Crystal & Space group & System & Method & Result \\
\hline
Hf₂CSb & P6₃/mmc & (112̄0) face, film thickness 5.1 Å & r²SCAN+SOC & work function 3.98 eV \\
RbBa2TaO5 & Immm & (100) surface, 8.1 Å film & DFT (PBEsol) & electron affinity 1.03 eV \\
ordered In₀.₄Ga₀.₆N & I4̄m2 & neutral copper in an interstitial position, vs. pure elements, 50 atoms/cell & PET-OMAD-S (machine-learned potential) & defect formation energy 2.78 eV \\
AlP3 & R-3m & (10-11) surface, 10.2 Å film & HSE12 & ionization potential 5.16 eV \\
Fe₂Pd₈Au & C2/m & - & r2SCAN meta-GGA & shortest distance between two atoms 2.621 Å \\
NiWP₂ & P6₃/mmc & (101̄0) face, film thickness 5.7 Å & r²SCAN+rVV10 & surface energy 2.16 J/m² \\
WPt₁₂ & Im3̄ & (001) face, film thickness 3.7 Å & r²SCAN+D3(BJ) & density of states within about 0.2 eV of the Fermi level 1.504 states/eV per atom \\
Co₁₁Pd₃ & P3m1 & nickel-on-palladium substitution (site 3 of 3), 11.1% Ni doping & DFT (PBEsol) & density of states within about 0.4 eV of the Fermi level 0.932 states/eV per atom; spin polarisation near the Fermi level -56.40 %; net spin moment of the cell 57.77 μB; largest spin moment on one atom 1.789 μB \\